First-principles data

monoclinic GeSi6Sn (space group No. 8), Cm ordering, 50% unlike pairs by LDA → formation energy 0.08 eV/atom
trigonal GeO8SiZr2 (space group No. 143), -1.5% uniaxial strain parallel to [11-20] by rigid-ion Morse (force field) → energy relative to the unstrained cell 0.787 meV/atom, uniaxial stress, positive in tension -0.639 GPa